Simulation summary

Compound & Functional & Remark & Reaction energy relative to isolated adsorbed species, without coadsorbate interactions [eV] \\
\hline
Cl-transfer step from adsorbed AlHCl₂ to the W(110) surface, AlHCl₂* → AlHCl* + Cl* & r2SCAN+rVV10//rev-vdW-DF2 & this method puts whole depositions too far uphill & -0.42 \\